Mg5Te4Se (I-4) by derived from HSE06, and from the study of doping limits (r²SCAN+rVV10, against HSE06's band edges) -> span between the two doping limits 3.07 eV